First-principles data

r²SCAN-D4//ωB97X-D3(BJ) run on gas-phase ZrF4 + Al(CH3)2Cl ligand-exchange product complex before dissociation into ZrClF3 and Al(CH3)2F, singlet (remark: not checked against measurements) finished: relative enthalpy ΔH at 298 K (isolated reactants taken as zero) = -143.9 kJ/mol
PBE0-D3(BJ)//ωB97X-D3(BJ) run on product complex of the gas-phase reaction Hf(CH3CH(CH3)O)4 + SiH3OH → Hf(CH3CH(CH3)O)3(OSiH3) + CH3CH(CH3)OH, singlet; second reactant: a molecular model of a lone silanol, in its smallest model; surface modeled: silica (remark: not checked against measurements) finished: relative enthalpy ΔH at 298 K (isolated reactants taken as zero) = -79.8 kJ/mol
ωB97M-V//ωB97X-D3(BJ) run on the product complex of the gas-phase silylation Hf(N(CH3)2)4 + SiH4 → Hf(N(CH3)2)3(SiH3) + HN(CH3)2, singlet (remark: not checked against measurements) finished: relative enthalpy ΔH at 298 K (isolated reactants taken as zero) = 15.1 kJ/mol
r²SCAN-D4//ωB97X-D3(BJ) run on reactant complex of the gas-phase ligand exchange WH2Cp2 + Al(CH3)3 → WH(CH3)Cp2 + AlH(CH3)2, singlet (remark: not checked against measurements) finished: relative enthalpy ΔH at 298 K (isolated reactants taken as zero) = -69.4 kJ/mol
ωB97M-V//ωB97X-D3(BJ) run on intermediate of the gas-phase ligand exchange Mo(N(CH3)2)4 + SiH2Cl2 → Mo(N(CH3)2)3Cl + SiH2ClN(CH3)2, singlet, with both the old and the new bonds, off the path (remark: not checked against measurements) finished: relative enthalpy ΔH at 298 K (isolated reactants taken as zero) = -27.7 kJ/mol
r²SCAN-D4//ωB97X-D3(BJ) run on product complex of the gas-phase reaction Hf(N(CH3)2)3Cp + HOSiH2OSiH2OH → Hf(OSiH2OSiH2OH)(N(CH3)2)2Cp + HN(CH3)2, singlet; second reactant: a molecular model of a pair of neighbouring silanols; surface modeled: silica (remark: not checked against measurements) finished: relative enthalpy ΔH at 298 K (isolated reactants taken as zero) = -178.0 kJ/mol
PW6B95-D3(BJ)//ωB97X-D3(BJ) run on product complex of the gas-phase reaction Hf(CH3O)(MeCp)2(CH3) + Si(NH2)4 → Hf(NHSi(NH2)3)(CH3O)(MeCp)(CH3) + MeCpH, singlet; second reactant: a molecular model of an amino group; surface modeled: silicon nitride; MeCpH: 1-methylcyclopentadiene (remark: not checked against measurements) finished: relative enthalpy ΔH at 298 K (isolated reactants taken as zero) = 11.0 kJ/mol
r²SCAN-D4//ωB97X-D3(BJ) run on product complex of the gas-phase silylation CoCp2 + SiH4 → Co(SiH3)Cp + CpH, doublet (remark: not checked against measurements) finished: relative enthalpy ΔH at 298 K (isolated reactants taken as zero) = 31.9 kJ/mol
ωB97M-V//ωB97X-D3(BJ) run on reactant complex of the gas-phase reaction Mo(MeCp)(CO)2(NO) + C6H5OH → Mo(OC6H5)(CO)2(NO) + MeCpH, singlet; second reactant: a molecular model of a phenolic hydroxyl; surface modeled: an oxidised carbon mask, or a resist; MeCpH: 1-methylcyclopentadiene (remark: not checked against measurements) finished: relative enthalpy ΔH at 298 K (isolated reactants taken as zero) = -38.4 kJ/mol
r²SCAN-D4//ωB97X-D3(BJ) run on reactant complex for gas-phase oxidative addition of H2O to Ni(CO)3 to give NiH(OH)(CO)3, singlet (remark: not checked against measurements) finished: relative enthalpy ΔH at 298 K (isolated reactants taken as zero) = -34.9 kJ/mol
PBE0-D3(BJ)//ωB97X-D3(BJ) run on reactant complex of the gas-phase abstraction Cu(acac)2 + H → Cu(CH3C(O)CHC(CH2)O)(acac) + H2, triplet; acac: acetylacetonate (remark: not checked against measurements) finished: relative enthalpy ΔH at 298 K (isolated reactants taken as zero) = -1.3 kJ/mol
ωB97M-V//ωB97X-D3(BJ) run on initial complex of Al(CH3)2Cl with AlH3 on the gas-phase ligand-exchange pathway to AlH(CH3)2 + AlH2Cl, singlet (remark: not checked against measurements) finished: relative enthalpy ΔH at 298 K (isolated reactants taken as zero) = -102.7 kJ/mol
ωB97M-V//ωB97X-D3(BJ) run on gas-phase MoOCl4···Si(OH)2(OSiH3)2 reactant complex leading to MoO(OSi(OH)(OSiH3)2)Cl3 + HCl, singlet; second reactant: a molecular model of a geminal silanol; surface modeled: silica (remark: not checked against measurements) finished: relative enthalpy ΔH at 298 K (isolated reactants taken as zero) = -70.9 kJ/mol
PBE0-D3(BJ)//ωB97X-D3(BJ) run on initial complex of GaF3 with Si2H6 on the gas-phase ligand-exchange pathway to GaHF2 + SiH3SiH2F, singlet (remark: not checked against measurements) finished: relative enthalpy ΔH at 298 K (isolated reactants taken as zero) = -38.8 kJ/mol
PBE0-D3(BJ)//ωB97X-D3(BJ) run on entrance-channel complex of the gas-phase HfCl4 + HOSiH2OSiH2OH → Hf(OSiH2OSiH2OH)Cl3 + HCl reaction, singlet; path: direct proton transfer from the second OH; second reactant: a molecular model of a pair of neighbouring silanols; surface modeled: silica (remark: not checked against measurements) finished: relative enthalpy ΔH at 298 K (isolated reactants taken as zero) = -114.5 kJ/mol
ωB97M-V//ωB97X-D3(BJ) run on the reactant complex of the gas-phase oxidative addition Ru(tmm)(CO)2 + CH3OH → RuH(CH3O)(tmm)(CO)2, singlet; tmm: trimethylenemethane (remark: not checked against measurements) finished: relative enthalpy ΔH at 298 K (isolated reactants taken as zero) = -80.0 kJ/mol
ωB97M-V//ωB97X-D3(BJ) run on the reactant complex of the gas-phase ligand exchange Cu(dmap)2 + BH3 → CuH(dmap) + BH2OCH(CH2N(CH3)2)(CH3), doublet; dmap: 1-dimethylamino-2-propoxide (remark: not checked against measurements) finished: relative enthalpy ΔH at 298 K (isolated reactants taken as zero) = -153.5 kJ/mol
ωB97M-V//ωB97X-D3(BJ) run on reactant complex of the gas-phase ligand exchange Ir(acac)(cod) + BH3 → IrH(cod) + BH2OC(CH3)(CHC(CH3)(O)), singlet; acac: acetylacetonate, cod: 1,5-cyclooctadiene (remark: not checked against measurements) finished: relative enthalpy ΔH at 298 K (isolated reactants taken as zero) = -61.6 kJ/mol
PBE0-D3(BJ)//ωB97X-D3(BJ) run on product complex of the gas-phase silylation ScCp3 + SiH4 → Sc(SiH3)Cp2 + CpH, singlet (remark: not checked against measurements) finished: relative enthalpy ΔH at 298 K (isolated reactants taken as zero) = 37.3 kJ/mol
PW6B95-D3(BJ)//ωB97X-D3(BJ) run on initial complex of RhCl(PF3)2 with SiH2Cl2 on the gas-phase ligand-exchange pathway to RhH(PF3)2 + SiHCl3, singlet (remark: not checked against measurements) finished: relative enthalpy ΔH at 298 K (isolated reactants taken as zero) = -81.1 kJ/mol
PBE0-D3(BJ)//ωB97X-D3(BJ) run on intermediate formed when H2 oxidatively adds to Ru(CH2CHCHCH2)(CO)2 in the gas phase to afford RuH2(CH2CHCHCH2)(CO)2, singlet, with both the old and the new bonds (remark: not checked against measurements) finished: relative enthalpy ΔH at 298 K (isolated reactants taken as zero) = -74.2 kJ/mol
ωB97M-V//ωB97X-D3(BJ) run on product complex for SiCl(CH3)3 + Si(O)(OSiH3)3 → SiCl(CH2)(CH3)2 + Si(OH)(OSiH3)3 in the gas phase, doublet; second reactant: a molecular model of a non-bridging oxygen, which is an Si-O radical; surface modeled: silica (remark: not checked against measurements) finished: relative enthalpy ΔH at 298 K (isolated reactants taken as zero) = -108.8 kJ/mol
r²SCAN-D4//ωB97X-D3(BJ) run on the reactant complex of the gas-phase reaction Ru(dmbd)(CO)2 + SiH3NHSiH3 → RuH(N(SiH3)2)(dmbd)(CO)2, singlet; second reactant: a molecular model of an imide bridge; surface modeled: silicon nitride; dmbd: 2,3-dimethylbutadiene (remark: not checked against measurements) finished: relative enthalpy ΔH at 298 K (isolated reactants taken as zero) = -111.7 kJ/mol
ωB97M-V//ωB97X-D3(BJ) run on the reactant complex of the gas-phase reaction MoOCl4 + Si(NH2)(OSiH3)3 → Mo(NHSi(OSiH3)3)(OH)Cl4, singlet; second reactant: a molecular model of an amino group on oxide; surface modeled: silicon oxynitride (remark: not checked against measurements) finished: relative enthalpy ΔH at 298 K (isolated reactants taken as zero) = -58.2 kJ/mol
ωB97M-V//ωB97X-D3(BJ) run on pre-reaction complex in the gas-phase reaction of WCl5 with cyclo[CH2SiH2CH2SiH2] to give W(CH2SiH2CH2SiH2Cl)Cl4, doublet; second reactant: a molecular model of a carbosilane ring of two Si; surface modeled: a low-k organosilicate (remark: not checked against measurements; strong spin-orbit coupling is left out) finished: relative enthalpy ΔH at 298 K (isolated reactants taken as zero) = -31.8 kJ/mol
PBE0-D3(BJ)//ωB97X-D3(BJ) run on reactant complex of the gas-phase reaction Si(CH3)3(NHSi(CH3)3) + Si(OH)2(OSiH3)2 → Si(CH3)3(OSi(OH)(OSiH3)2) + Si(CH3)3(NH2), singlet; second reactant: a molecular model of a geminal silanol; surface modeled: silica (remark: not checked against measurements) finished: relative enthalpy ΔH at 298 K (isolated reactants taken as zero) = -46.5 kJ/mol
PW6B95-D3(BJ)//ωB97X-D3(BJ) run on gas-phase AlF3 + AlCl3 ligand-exchange product complex before dissociation into AlClF2 and AlCl2F, singlet (remark: not checked against measurements) finished: relative enthalpy ΔH at 298 K (isolated reactants taken as zero) = -193.8 kJ/mol
PBE0-D3(BJ)//ωB97X-D3(BJ) run on initial complex of NbF5 with SiH(CH3)3 on the gas-phase ligand-exchange pathway to NbHF4 + SiF(CH3)3, singlet (remark: not checked against measurements) finished: relative enthalpy ΔH at 298 K (isolated reactants taken as zero) = -35.7 kJ/mol
PBE0-D3(BJ)//ωB97X-D3(BJ) run on pre-reaction complex in the gas-phase reaction of HN(CH3)2 with cyclo[NHSiH2NHSiH2] to give CH3N(CH3)SiH2NHSiH2NH2, singlet; second reactant: a molecular model of a silazane ring of two Si; surface modeled: silicon nitride (remark: not checked against measurements; a structure keeps a stray imaginary mode) finished: relative enthalpy ΔH at 298 K (isolated reactants taken as zero) = -34.2 kJ/mol
r²SCAN-D4//ωB97X-D3(BJ) run on product complex of the gas-phase ligand exchange IrCp(CO)2 + Al(CH3)3 → Ir(CH3)(CO)2 + Al(CH3)2Cp, singlet (remark: not checked against measurements) finished: relative enthalpy ΔH at 298 K (isolated reactants taken as zero) = -20.6 kJ/mol
PBE0-D3(BJ)//ωB97X-D3(BJ) run on reactant complex of the gas-phase ligand exchange AlH(CH3)2 + SiH3N(CH3)2 → AlH(N(CH3)2)(CH3) + SiH3CH3, singlet (remark: not checked against measurements) finished: relative enthalpy ΔH at 298 K (isolated reactants taken as zero) = -99.5 kJ/mol
ωB97M-V//ωB97X-D3(BJ) run on product complex for the gas-phase silylation reaction Hf(CH3O)4 + SiH4 → Hf(CH3O)3(SiH3) + CH3OH, singlet (remark: not checked against measurements) finished: relative enthalpy ΔH at 298 K (isolated reactants taken as zero) = 101.8 kJ/mol